Computed values

rhombohedral Co7Zr4Ge3Si3 (space group R3m, No. 160), neutral antisite silicon on the cobalt sublattice (6-fold site), cell size N_atoms = 34 by r²SCAN => average outward breathing displacement of the defect's nearest neighbours 0.076 Å, largest host-atom relaxation distance 0.123 Å
monoclinic NaC2O2 (space group P21/c, No. 14), neutral oxygen monovacancy (3-fold site), cell size N_atoms = 40 by r²SCAN => average outward breathing displacement of the defect's nearest neighbours -0.148 Å, largest host-atom relaxation distance 0.225 Å
hexagonal InZr3N2 (space group P63/mmc, No. 194), neutral zirconium monovacancy (3-fold site), cell size N_atoms = 36 by r²SCAN => average outward breathing displacement of the defect's nearest neighbours 0.081 Å, largest host-atom relaxation distance 0.121 Å
tetragonal In2AgMnSe4 (space group I-42m, No. 121), neutral indium monovacancy, cell size N_atoms = 32 by r²SCAN => average outward breathing displacement of the defect's nearest neighbours -0.140 Å, largest host-atom relaxation distance 0.241 Å
TiMoCo6 (space group P4/mmm), neutral Ti vacancy, 32-atom cell by GGA-PBEsol => average outward breathing displacement of the defect's nearest neighbours -0.064 Å, largest host-atom relaxation distance 0.105 Å
rhombohedral WZn2MgO6 (space group R3, No. 146), neutral magnesium monovacancy, cell size N_atoms = 40 by GGA-PBEsol => average outward breathing displacement of the defect's nearest neighbours 0.133 Å, largest host-atom relaxation distance 0.794 Å
cubic NbVRa2O6 (space group Fm-3m, No. 225), neutral oxygen monovacancy, cell size N_atoms = 30 by GGA-PBEsol (remark: not the ground state) => average outward breathing displacement of the defect's nearest neighbours 0.092 Å, largest host-atom relaxation distance 0.141 Å
triclinic Re3P4 (space group P-1, No. 2), neutral phosphorus monovacancy (next to 1 P and 4 Re), cell size N_atoms = 35 by r²SCAN => average outward breathing displacement of the defect's nearest neighbours 0.025 Å, largest host-atom relaxation distance 0.148 Å